Simulation summary

At the PET-OMat-S (machine-learned potential) level, Zr3Pt4Ge4 [Immm] shows a K_0 of 162 GPa.
At the MACE-MPA-0 (machine-learned potential) level, VPtGa [Cmcm] shows a K_0 of 164 GPa.
At the vdW-DF-C09 level, Ba2CdO3 [I4/mmm] shows a K_0 of 76 GPa.
According to MACE-MPA-0 (machine-learned potential), MgScAu4Zn2 [R-3m] (R-3m order with 50% unlike pairs) has a K_0 of 93 GPa.
According to PET-OMat-S (machine-learned potential), Cu3Co2PtNi2 [Fmmm] has a K_0 of 173 GPa.
At the DFT (r2SCAN) level, ZrTa2W8 [C2/m] shows a K_0 of 263 GPa.
According to DFT (r2SCAN), ZnGeO3 [R32] has a K_0 of 211 GPa.
At the DFT (PBEsol) level, Ta2Ag3 [I4/mmm] shows a K_0 of 165 GPa.
At the DFT (PBEsol) level, YAg4Ga [Cmmm] shows a K_0 of 102 GPa.
According to PET-OMat-S (machine-learned potential), Co3Pt2Pd5 [P4/mmm] has a K_0 of 164 GPa.
According to DFT (r2SCAN), A15 V3Au has a K_0 of 208 GPa.
According to EAM (force field), WNi3 [Pm-3n] has a K_0 of 187 GPa.
At the PET-OMAD-S (machine-learned potential) level, Ag2Al [Cmcm] shows a K_0 of 108 GPa.
At the PET-OMat-S (machine-learned potential) level, ZnAlAsSe [R3m] shows a K_0 of 60 GPa.
At the DFT (PBEsol) level, LaIr2Sn2 [I4/mmm] (on the lattice of LaIr2Ga2) shows a K_0 of 263 GPa.
According to DFT (r2SCAN), La4SbAs2Te [P2/m] has a K_0 of 63 GPa.